| crystal | symmetry | functional | result |
|---|---|---|---|
| Sr8As3PBr4 | R-3m, #166 | r²SCAN+rVV10 | As 4s orbital occupancy per atom 1.8; mean energy of the filled arsenic 4s states measured from the valence band edge -8.73 eV; As 4p orbital occupancy per atom 5.0; mean energy of the filled arsenic 4p states measured from the valence band edge -0.62 eV; P 3p orbital occupancy per atom 5.0; mean energy of the filled phosphorus 3p states measured from the valence band edge -0.70 eV |
| ZnCu2O4 | P-1, #2 | r²SCAN shifted to the HSE06 gap | RI at 589 nm (vibration direction 9° from a) 3.12; refractive index at 589 nm nearly normal to the ac plane 3.73; refractive index at 589 nm approximately along c* 3.87 |
| BaCaSi2 | Amm2 | DFT-r2SCAN | Ba 5p orbital occupancy per atom 6.0; occupied Ba 5p band centre relative to EF -13.85 eV; Si 3p orbital occupancy per atom 3.6; occupied Si 3p band centre relative to EF -2.54 eV |
| La2Co3NiP4 | P-4m2 | DFT-r2SCAN | largest sphere-integrated spin magnetisation 1.34 μ_B |
| CePdAs | P63/mmc | DFT-r2SCAN | interband part of Im ε(ω) at a photon energy of 0.5 eV 11; interband part of Im ε(ω) at a photon energy of 0.75 eV 4.6; interband part of Im ε(ω) at a photon energy of 1 eV 3.5; interband part of Im ε(ω) at a photon energy of 1.25 eV 4.7; interband part of Im ε(ω) at a photon energy of 1.5 eV 26; interband part of Im ε(ω) at a photon energy of 2 eV 22 |
| LiC12 | P6/mmm | r²SCAN+rVV10 | C 2p orbital occupancy per atom 2.9; occupied C 2p band centre relative to EF -7.90 eV |
| BiXeF9 | P-1, #2 | r²SCAN+rVV10 | bulk modulus B0 19 GPa |
| Y3Co4Ge13 | Pm-3n | DFT-r2SCAN | Y 4d PDOS at EF (states/eV/Y atom) 0.28; Co 3d PDOS at EF (states/eV/Co atom) 0.36; Ge 4s PDOS at EF (states/eV/Ge atom) 0.036; Ge 4p PDOS at EF (states/eV/Ge atom) 0.21 |
| RuAgBa2O6 | Pmmn, #59 | DFT-HSE06 | computed energy band gap 0.73 eV |
| Au4Mg3Y2 | P-3m1, #164 | DFT-r2SCAN | Fermi-level DOS including spin-orbit effects 0.52 per eV per atom |
| MoNb8Ti2 | C2/m, #12 | DFT-r2SCAN | resistivity–mean free path product along the worst axis 9.48 ×10⁻¹⁶ Ω m² |
| Ir3MnV2 | Cmmm, #65 | DFT-r2SCAN | G-modulus 136 GPa; Young's modulus 345 GPa; Poisson ratio 0.27; ρ_calc 14.8 g/cm^3; bulk modulus B 251 GPa; universal anisotropy index A^U 0.71 |
| Ni2CaSi3 | Cmcm, #63 | DFT-r2SCAN | interband part of Im ε(ω) at a photon energy of 0.5 eV 45; interband part of Im ε(ω) at a photon energy of 0.75 eV 47; interband part of Im ε(ω) at a photon energy of 1 eV 39; interband part of Im ε(ω) at a photon energy of 1.25 eV 34; interband part of Im ε(ω) at a photon energy of 1.5 eV 29; interband part of Im ε(ω) at a photon energy of 2 eV 23 |
| VCrO3 | P1, #1 | r²SCAN+U | energy separation to the next valence band of the same spin 0.04 eV |
| C9H8BrN3O | P-1, #2 | r²SCAN+rVV10 | computed energy band gap 3.36 eV |
| Ag3GaAl6 | P-3m1 | DFT-r2SCAN | minimum Ag–Al interatomic distance 2.77 Å; minimum Ga–Al interatomic distance 2.83 Å |
| WTa3 | Pm-3n, #223 | DFT-r2SCAN | Ta 5d PDOS at EF (states/eV/Ta atom) 1.00; W 5d PDOS at EF (states/eV/W atom) 1.36 |
| PaNaI4 | C2/m, #12 | r²SCAN+rVV10 shifted to the HSE06 gap | static index of refraction (electronic only) 2.34; optical permittivity ε_opt 5.47; optical constant n at 589 nm 2.48; birefringence Δn at long wavelengths 0.569; Δn at 589 nm 0.716; absorption threshold for vertical transitions at α = 1 μm⁻¹ 1.08 eV |
| InNiMg3 | Pmma, #51 | DFT-r2SCAN | modulus of the indium nuclear quadrupole coupling e²Qq/h 22.6 MHz; In NQR frequency ν_NQR (highest line) 3.49 MHz |
| Sn2CuLa2 | C2/m, #12 | DFT-r2SCAN | average Bader charge of La 1.31 e; average Bader charge of Cu -0.48 e; average Bader charge of Sn -1.07 e |
| C8H10O5 | P21 | r²SCAN+rVV10 | energy separation between the two highest valence bands 0.00 eV |
| Al3Ru4Cr | P4/mmm, #123 | DFT-r2SCAN | mean-field critical temperature 455 K; Curie–Weiss temperature 452 K; magnon band width 285 meV |
| Ag6SrF8 | R-3, #148 | DFT-HSE06 | computed minimum direct band gap 2.55 eV; computed band gap with SOC 2.40 eV |
| Ca7Sn3N2 | Cmmm | DFT-r2SCAN | Ca 3d PDOS at EF (states/eV/Ca atom) 0.040; Sn 5s PDOS at EF (states/eV/Sn atom) 0.029; Sn 5p PDOS at EF (states/eV/Sn atom) 0.14; N 2p PDOS at EF (states/eV/N atom) 0.024 |
| TaNb2Se4 | C2/m | DFT-r2SCAN | density of states at the Fermi energy 0.32 per eV per atom |
| BaCoS2O8 | P-1, #2 | r²SCAN+U | net spin moment 0.00 μB/atom |
| Pd2AgAu | I4/mmm | DFT-r2SCAN | hyperbolic bandwidth 0.00 eV; average interband contribution to Im(ε) in the 800–2500 nm range 28 |
| C9H10ClFO2S | P-1, #2 | r²SCAN+rVV10 | S 3p orbital occupancy per atom 2.8; mean energy of the filled sulfur 3p states measured from the valence band edge -4.70 eV; Cl 3p orbital occupancy per atom 5.1; mean energy of the filled chlorine 3p states measured from the valence band edge -2.52 eV; F 2p orbital occupancy per atom 5.3; mean energy of the filled fluorine 2p states measured from the valence band edge -5.84 eV |
| YbPa3O8 | Pm-3m | DFT-r2SCAN | local magnetic moment on Yb -0.33 μ_B; local magnetic moment on Pa 0.34 μ_B |
| MnCs3F5 | I4/mcm, #140 | r²SCAN+U | CBM effective mass 0.54 m₀ |
| Cu2CaF12 | P-4m2, #115 | r²SCAN+rVV10 | atomic volume 13.1 A^3/atom |
| Cs2CeUSe6 | Fm-3m | r²SCAN+rVV10 | Cs 5p orbital occupancy per atom 6.0; mean energy of the filled cesium 5p states measured from the valence band edge -7.89 eV; Ce 5d orbital occupancy per atom 2.2; Ce 4f orbital occupancy per atom 1.1; mean energy of the filled cerium 4f states measured from the valence band edge -1.22 eV; U 6d orbital occupancy per atom 2.9 |